monoclinic HfO2(-111) hydroxylated to 2.3 bridged and 2.3 terminal OH groups/nm², C atom (in C10H24MoN3; bonded to N and 3 C; C-N 1.49 Å, C-C 1.53 to 1.54 Å) of the adsorbed product of the step O-H* + Mo(NtBu)2(NMe2)2 → O-Mo(NtBu)2(NMe2)* + HNMe2, adsorption density 0.76 nm⁻² by r2SCAN ΔSCF on r2SCAN+rVV10 geometries (remark: not checked against measurements; the product may have lower forms) -> core-level C 1s binding-energy shift (relative to C bonded to N and 3 C in gaseous Mo(NtBu)2(NMe2)2) -0.34 eV, initial-state part of the C 1s shift (relative to C bonded to N and 3 C in gaseous Mo(NtBu)2(NMe2)2) 0.61 eV, final-state (screening) part of the C 1s shift (relative to C bonded to N and 3 C in gaseous Mo(NtBu)2(NMe2)2) -0.95 eV
amorphous SiO2 surface at a coverage of 4.1 Si-CH3 groups per nm², C atom (in a molecule with no bond to the surface; bonded to 3 H and C; one of 2 alike) of intact adsorbed Hf(MeCp)2Me(OMe), adsorption density 0.69 nm⁻² by HSE06 ΔSCF on r2SCAN+rVV10 geometries (remark: not checked against measurements; one small patch, and a learned potential made the glass) -> core-level C 1s binding-energy shift (relative to C bonded to 3 H and C in gaseous Hf(MeCp)2Me(OMe)) -0.91 eV
clean Si(100)-p(2×2) surface with asymmetric dimers, C atom (bonded to O and Cr, and to Si of the surface) of intact adsorbed Cr(CO)6, adsorption density 0.85 nm⁻² by r2SCAN ΔSCF on r2SCAN+rVV10 geometries (remark: not checked against measurements; less sure, as electrons probably drifted into a level that the hole pulls down) -> C 1s core-level shift with respect to the C atom bound to O and Cr in gaseous Cr(CO)6 -2.90 eV, final-state (screening) part of the C 1s shift (relative to C bonded to O and Cr in gaseous Cr(CO)6) -2.84 eV
pristine ruthenium (0001) substrate, C atom (in C2H5N; bonded to 2 H and N, and to Ru of the surface) of the adsorbed product of the step NMe2* → MeN=CH2* + H* (earlier: NMe2 is adsorbed alone), adsorption density 0.99 nm⁻² by PBEsol ΔSCF on r2SCAN+rVV10 geometries (remark: not checked against measurements; the product may have lower forms) -> core-level C 1s binding-energy shift (relative to C bonded to 3 H and N in gaseous HNMe2, after adding the adsorbate-free surface's work function) -2.29 eV
(0001)-oriented β-Si3N4 with surface concentrations of 6.0 × 10¹⁴ NH2/cm² and 6.0 × 10¹⁴ NH/cm², C atom (in C7H9Ru; bonded to 2 H and 2 C) of the adsorbed product of the step N-H* + Ru(EtCp)2 → N-Ru(EtCp)* + EtCpH, adsorption density 0.67 nm⁻² by HSE06 ΔSCF on r2SCAN+rVV10 geometries (remark: not checked against measurements; the product may have lower forms) -> core-level C 1s binding-energy shift (relative to C bonded to 2 H and 2 C in gaseous Ru(EtCp)2) -1.02 eV
pristine molybdenum (110) substrate, C atom (bonded to 3 H and Pt, and to Mo of the surface) of intact adsorbed Pt(MeCp)Me3, adsorption density 0.89 nm⁻² by PBEsol ΔSCF on r2SCAN+rVV10 geometries (remark: not checked against measurements; partly dissociated, with a bond stretched by over 18%) -> ΔEB(C 1s) relative to C bound to 3 H and Pt in Pt(MeCp)Me3 vapor, vacuum-referenced by adding the adsorbate-free surface's work function -0.83 eV